Simulation summary

1. gas-phase abstraction pathway from Ga(CH3)3 + F to Ga(CH2)(CH3)2 + HF: ωB97M-V//ωB97X-D3(BJ) Eckart tunneling factor at the highest transition state (100 °C) 1, Eckart tunneling factor at the highest transition state (200 °C) 1, Eckart tunneling factor at the highest transition state (300 °C) 1, Eckart tunneling factor at the highest transition state (400 °C) 1
2. gas-phase reaction Ru(dmpd)2 + Si(NH2)4 → Ru(dmpd)(NH2) + Si(NH2)3(CH(C(CH2)(CH3))2), second reactant: a molecular model of an amino group; surface modeled: silicon nitride; dmpd: 2,4-dimethylpentadienyl: ωB97M-V//ωB97X-D3(BJ) (remark: another of the model's groups binds in the highest saddle, which may lie too low) Eckart tunneling factor at the highest transition state (100 °C) 1, Eckart tunneling factor at the highest transition state (200 °C) 1, Eckart tunneling factor at the highest transition state (300 °C) 1, Eckart tunneling factor at the highest transition state (400 °C) 1